LAK on r2SCAN geometries predicts that Mn-substituted 3C-SiC (F-43m) at a doping level of 1.5×10²¹ atoms/cm³ (3.12% of C lattice positions) (neutral-dopant supercell, cell held at the pristine r2SCAN lattice, mirror-only site symmetry, spin-orbit coupling omitted) (remark: not checked against measurements; another form is close in energy, and other methods may prefer it; the valence band edge is ill-defined) has a centroid of the minority-spin Mn d resonance in the conduction band, measured from the valence band maximum of 3.72 eV, a bottom of the Mn d level in the conduction band in the minority-spin channel, referenced to the valence band maximum of 2.36 eV, an upper edge of the minority-spin manganese d level in the conduction band above the valence-band maximum of 5.02 eV, an electron filling of the minority-spin manganese d level within the conduction band of 0.0 % and a localisation on Mn of the minority-spin Mn d level resonant in the conduction band of 43 %.